HgC3NH4Cl2 (P-1) was studied in r2SCAN + SOC, where its spin-splitting energy ΔE (VB) equals 0.00 meV, its VB spin-splitting coefficient α equals 0.00 eV Å, its conduction-electron spin splitting equals 0.00 meV and its CB spin-splitting coefficient α equals 0.00 eV Å. BaIn2O4 (P21/m) was studied in r2SCAN + SOC, where its spin-splitting energy ΔE (VB) equals 0.00 meV, its VB spin-splitting coefficient α equals 0.00 eV Å, its conduction-electron spin splitting equals 0.00 meV and its CB spin-splitting coefficient α equals 0.00 eV Å. Within r2SCAN + SOC, KNbOBr2Cl2 (C2) is found to have a spin-splitting energy ΔE (VB) of 36 meV, a VB spin-splitting coefficient α of 0.34 eV Å and a conduction-electron spin splitting of 4 meV. Rb2SiSe3 (C2/m) was studied in r2SCAN + SOC, where its spin-splitting energy ΔE (VB) equals 0.00 meV, its VB spin-splitting coefficient α equals 0.00 eV Å, its conduction-electron spin splitting equals 0.00 meV and its CB spin-splitting coefficient α equals 0.00 eV Å. C6H12O6 (P21) was studied in r2SCAN + SOC, where its spin-splitting energy ΔE (VB) equals 0.00 meV and its conduction-electron spin splitting equals 0.00 meV. C14H13O5P (P-1) was studied in r2SCAN + SOC, where its spin-splitting energy ΔE (VB) equals 0.00 meV, its VB spin-splitting coefficient α equals 0.00 eV Å, its conduction-electron spin splitting equals 0.00 meV and its CB spin-splitting coefficient α equals 0.00 eV Å. Within r2SCAN + SOC, Na2PbSnF6 (R3) is found to have a spin-splitting energy ΔE (VB) of 1 meV, a conduction-electron spin splitting of 60 meV and a CB spin-splitting coefficient α of 0.45 eV Å. Sc(HPO4)(H2PO4)·H2O (P21/c) was studied in r2SCAN + SOC, where its spin-splitting energy ΔE (VB) equals 0.00 meV, its VB spin-splitting coefficient α equals 0.00 eV Å, its conduction-electron spin splitting equals 0.00 meV and its CB spin-splitting coefficient α equals 0.00 eV Å. Within r2SCAN + SOC, Hg3S2I2 (Imma) is found to have a spin-splitting energy ΔE (VB) of 0.00 meV, a VB spin-splitting coefficient α of 0.00 eV Å, a conduction-electron spin splitting of 0.00 meV and a CB spin-splitting coefficient α of 0.00 eV Å. Within r2SCAN + SOC, Cs3SbS3 (P213) is found to have a spin-splitting energy ΔE (VB) of 0.00 meV, a VB spin-splitting coefficient α of 0.06 eV Å and a conduction-electron spin splitting of 17 meV. K3PaGe2O8 (P-3m1) was studied in r2SCAN + SOC, where its spin-splitting energy ΔE (VB) equals 0.00 meV, its VB spin-splitting coefficient α equals 0.00 eV Å, its conduction-electron spin splitting equals 0.00 meV and its CB spin-splitting coefficient α equals 0.00 eV Å. Within r2SCAN + SOC, CsBF4 (cesium tetrafluoroborate) (Pnma) is found to have a spin-splitting energy ΔE (VB) of 0.00 meV, a VB spin-splitting coefficient α of 0.00 eV Å, a conduction-electron spin splitting of 0.00 meV and a CB spin-splitting coefficient α of 0.00 eV Å. Within r2SCAN + SOC, (NH4)4(HTeOF3)(HTeSO5F3)(SO4) (P1) is found to have a spin-splitting energy ΔE (VB) of 5 meV, a conduction-electron spin splitting of 18 meV and a CB spin-splitting coefficient α of 0.07 eV Å. Ruddlesden-Popper NaYTiO4 (Pbcm) was studied in r2SCAN + SOC, where its spin-splitting energy ΔE (VB) equals 0.00 meV, its VB spin-splitting coefficient α equals 0.00 eV Å, its conduction-electron spin splitting equals 0.00 meV and its CB spin-splitting coefficient α equals 0.00 eV Å. NaRaScSi2O7 (P21/m) was studied in r2SCAN + SOC, where its spin-splitting energy ΔE (VB) equals 0.00 meV, its VB spin-splitting coefficient α equals 0.00 eV Å, its conduction-electron spin splitting equals 0.00 meV and its CB spin-splitting coefficient α equals 0.00 eV Å. KInP2S7 (C2) was studied in r2SCAN + SOC, where its spin-splitting energy ΔE (VB) equals 0.00 meV and its conduction-electron spin splitting equals 0.00 meV. Within r2SCAN + SOC, LaBiCl6 (C2/m) is found to have a spin-splitting energy ΔE (VB) of 0.00 meV, a VB spin-splitting coefficient α of 0.00 eV Å, a conduction-electron spin splitting of 0.00 meV and a CB spin-splitting coefficient α of 0.00 eV Å. Within r2SCAN + SOC, CsZnH3 (P21/c) is found to have a spin-splitting energy ΔE (VB) of 0.00 meV, a VB spin-splitting coefficient α of 0.00 eV Å, a conduction-electron spin splitting of 0.00 meV and a CB spin-splitting coefficient α of 0.00 eV Å. Within r2SCAN + SOC, KAlP2S6 (Fdd2) is found to have a spin-splitting energy ΔE (VB) of 4 meV and a conduction-electron spin splitting of 0.00 meV. BaSr4Cu2N4 (P4/ncc) was studied in r2SCAN + SOC, where its spin-splitting energy ΔE (VB) equals 0.00 meV, its VB spin-splitting coefficient α equals 0.00 eV Å, its conduction-electron spin splitting equals 0.00 meV and its CB spin-splitting coefficient α equals 0.00 eV Å. SrHgTc2O8 (P-3m1) was studied in r2SCAN + SOC, where its spin-splitting energy ΔE (VB) equals 0.00 meV, its VB spin-splitting coefficient α equals 0.00 eV Å, its conduction-electron spin splitting equals 0.00 meV and its CB spin-splitting coefficient α equals 0.00 eV Å. Ge3As2P (C2/m) was studied in r2SCAN + SOC, where its spin-splitting energy ΔE (VB) equals 0.00 meV, its VB spin-splitting coefficient α equals 0.00 eV Å, its conduction-electron spin splitting equals 0.00 meV and its CB spin-splitting coefficient α equals 0.00 eV Å. Within r2SCAN + SOC, CaAg2SnF8 (P2/m) is found to have a spin-splitting energy ΔE (VB) of 0.00 meV, a VB spin-splitting coefficient α of 0.00 eV Å, a conduction-electron spin splitting of 0.00 meV and a CB spin-splitting coefficient α of 0.00 eV Å. Within r2SCAN + SOC, CrO3 (chromium trioxide) (C2/c) is found to have a spin-splitting energy ΔE (VB) of 0.00 meV, a VB spin-splitting coefficient α of 0.00 eV Å, a conduction-electron spin splitting of 0.00 meV and a CB spin-splitting coefficient α of 0.00 eV Å. Within r2SCAN + SOC, Rb2PbSnSb2 (P3m1) is found to have a spin-splitting energy ΔE (VB) of 170 meV, a conduction-electron spin splitting of 160 meV and a CB spin-splitting coefficient α of 1.9 eV Å. Within r2SCAN + SOC, TlAgBaF6 (P312) is found to have a spin-splitting energy ΔE (VB) of 52 meV and a conduction-electron spin splitting of 0.00 meV. Within r2SCAN + SOC, CsTeSe3 (P21/c) is found to have a spin-splitting energy ΔE (VB) of 0.00 meV, a VB spin-splitting coefficient α of 0.00 eV Å, a conduction-electron spin splitting of 0.00 meV and a CB spin-splitting coefficient α of 0.00 eV Å. Ba2Ag2ZnO2Se2 (I4/mmm) was studied in r2SCAN + SOC, where its spin-splitting energy ΔE (VB) equals 0.00 meV, its VB spin-splitting coefficient α equals 0.00 eV Å, its conduction-electron spin splitting equals 0.00 meV and its CB spin-splitting coefficient α equals 0.00 eV Å. Within r2SCAN + SOC, Rb3GaSe3 (C2/m) is found to have a spin-splitting energy ΔE (VB) of 0.00 meV, a VB spin-splitting coefficient α of 0.00 eV Å, a conduction-electron spin splitting of 0.00 meV and a CB spin-splitting coefficient α of 0.00 eV Å. Within r2SCAN + SOC, C13H9ClO2 (P-1) is found to have a spin-splitting energy ΔE (VB) of 0.00 meV, a VB spin-splitting coefficient α of 0.00 eV Å, a conduction-electron spin splitting of 0.00 meV and a CB spin-splitting coefficient α of 0.00 eV Å. Na5AuO2Se (P4/mmm) was studied in r2SCAN + SOC, where its spin-splitting energy ΔE (VB) equals 0.00 meV, its VB spin-splitting coefficient α equals 0.00 eV Å, its conduction-electron spin splitting equals 0.00 meV and its CB spin-splitting coefficient α equals 0.00 eV Å. AgI (silver iodide) (P63mc) was studied in r2SCAN + SOC, where its spin-splitting energy ΔE (VB) equals 0.00 meV and its conduction-electron spin splitting equals 0.00 meV.